First-principles data

A surface Rh atom (bonded to 9 Rh, and to Si of the adsorbate; 0.1 Å above the adsorbate-free surface's top heavy atom; one of 2 alike) beside intact adsorbed SiCl2 on bare Rh(111) (coverage 1.01 per nm²) was studied in RPBE ΔSCF on r2SCAN+rVV10 geometries (remark: its lab check passed, but had no case like this; at best metastable, as a reacted form is lower), where its Rh 3d5/2 binding energy (referenced to the Fermi level, calibrated to one measured line) equals 306.98 eV and its Rh 3d5/2 relative binding energy (substrate line set to zero) equals -0.24 eV.